Calculated properties

A film, in (11$\bar{2}$0) orientation, of Ru$_2$Co$_2$NiAl$_5$ (roughly 8 angstroms thick, using the ordered phase's crystallographic axes, outermost aluminum atoms replaced by copper) was studied in DFT-PBEsol, where its density of states within about 0.2 eV of the Fermi level equals 1.052 states/eV per atom, its spin polarisation near the Fermi level equals -25.16 % and its largest spin moment on one atom equals 1.386 μB.